Computed values

Crystal & Symmetry & Case & expt. & Theory & Remark & Result \\
\hline
NiCo2Sn2 & P3m1 & - & - & HSE03 & - & density of states within about 0.2 eV of the Fermi level 0.383 states/eV per atom; shear modulus (Hill average) 71.65 GPa; Young's modulus (Hill average) 185.9 GPa; elastic constant C11 267.8 GPa; elastic constant C12 143.7 GPa; elastic constant C13 61.28 GPa \\
BaSr$_2$CaSe$_4$ & Cmmm, no. 65 & -1.5% equibiaxial strain in (010) & - & mTASK & - & calculated band gap 3.86 eV \\
LuAuSi & P6$_3$/mmc, no. 194 & fixed LaAuSi cell & - & HSE12 & - & density of states within about 0.2 eV of the Fermi level 0.349 states/eV per atom \\
NbW$_2$RuC$_4$ & Cmm2, no. 35 & - & - & r2SCAN meta-GGA & - & resistivity at 300 K 30.4 μΩ cm \\
Y$_2$CS & R3m, no. 160 & - & - & PET-OMAD-S (machine-learned potential) & - & lowest optical phonon at the zone centre (negative if imaginary) 139.4 cm⁻¹ \\
Ag$_2$B$_2$Se$_3$S & P1, no. 1 & - & - & DFT (PBEsol) & - & volume 20.4 Å³/atom \\
InGa3PAs3 & R3m & +3% uniaxial strain along [1-100] & - & r2SCANh & - & volume 23.7 Å³/atom \\
titanium monoselenide (TiSe) & Pnma, no. 62 & - & - & LDA (VWN) & - & density of states within about 0.4 eV of the Fermi level 0.656 states/eV per atom \\
cubic lithium bismuthide & - & - & band gap = 0.7 eV (thermal gap) & r2SCAN meta-GGA & - & calculated band gap 0.82 eV \\
BaCa3Zn2 & P4mm & - & - & r2SCAN meta-GGA & - & volume 33.2 Å³/atom \\
MoRh$_2$ & Cmcm, no. 63 & - & - & DFT (PBEsol) & - & bulk modulus 302 GPa \\
Ir$_2$B & P6$_3$/mmc, no. 194 & - & - & r2SCAN meta-GGA & - & calculated band gap 0.00 eV \\
Ni$_6$SnAs & P4/mmm, no. 123 & - & - & PBEsol+DMFT & - & largest lasting moment of a d shell in the paramagnet 0.083 μB; largest instantaneous moment of a d shell 1.009 μB; mass enhancement of the quasiparticles 1.473 \\
AuPd4 & I4/mmm & - & - & DFT (PBEsol) & without LO-TO splitting & highest zone-center phonon 201 cm-1 \\
Au$_5$In & P$\bar{6}$2m, no. 189 & - & - & r2SCAN+SOC & - & formation energy -0.10 eV/atom \\
DyV$_2$O$_6$ & P$\bar{3}$1m, no. 162 & - & - & PBEsol+SOC & - & density of states within about 0.2 eV of the Fermi level 1.129 states/eV per atom; largest spin moment on one atom 4.678 μB; largest orbital moment on one atom, in size 2.815 μB \\